Task: estimate the r²SCAN result for cubic NaLiPtBi in #216.
Answer: density ρ 9.51 g/cc, E_coh per atom 3.07 eV/atom and DOS at the Fermi level 0.335 per eV per atom

In experiments on MnBi (P63/mmc), the density is 9.013 g/cm³ (low-temperature phase (LTP), calculated from unit cell).
Q: What does r²SCAN+rVV10 give for alpha-manganese bismuth?
A: The density ρ is 9.22 g/cc, the formation energy with respect to competing phases is -50 meV atom⁻¹, the E_coh per atom is 3.05 eV/atom and the DOS at the Fermi level is 0.39 per eV per atom.

Q: What does PBE give for CrSbTe in P213?
A: The density ρ is 6.80 g/cc, the formation energy with respect to competing phases is 51 meV atom⁻¹ and the E_coh per atom is 3.13 eV/atom.

Task: estimate the r²SCAN+rVV10 result for tetragonal Rb2CrBr4 in #123.
Answer: density ρ 3.51 g/cc, formation energy with respect to competing phases 36 meV atom⁻¹ and E_coh per atom 3.17 eV/atom